{"formula": "AlBNP", "sg": "Pmc2₁", "xc": "PBEsol0", "calculated smallest direct gap [eV]": 2.547}
{"formula": "RbCsZn₂P₂ (rubidium cesium zinc phosphide)", "sg": "P3̄m1", "xc": "TASK", "calculated smallest direct gap [eV]": 2.325}
{"formula": "Y₂ScGaN₄ (yttrium scandium gallium nitride)", "sg": "Pmmm", "case": "in the unit cell of Y₂ScInN₄", "xc": "LDA (VWN)", "calculated smallest direct gap [eV]": 0.324}
{"formula": "AgGaSe₄Si", "sg": "I4̄", "case": "in the unit cell of AgInSiSe₄", "xc": "HSE06 hybrid DFT", "calculated smallest direct gap [eV]": 2.659}
{"formula": "Pb5SnS4Se2", "sg": "P-3m1", "xc": "HSE06 hybrid DFT", "calculated smallest direct gap [eV]": 0.638}
{"formula": "YAl₂ScO₆ (yttrium aluminum scandium oxide)", "sg": "P1", "xc": "HSE06 hybrid DFT", "calculated smallest direct gap [eV]": 5.543}
{"formula": "Cu₂MgSeSiTe₃", "sg": "Cm", "xc": "r²SCAN50", "calculated smallest direct gap [eV]": 3.899}
{"formula": "Na-Li-Bi compound NaLi₂Bi", "sg": "R3m", "xc": "PBEsol+D3", "remark": "doubtful: the gap is so narrow that the bands may be crossed or inverted", "calculated smallest direct gap [eV]": 0.038}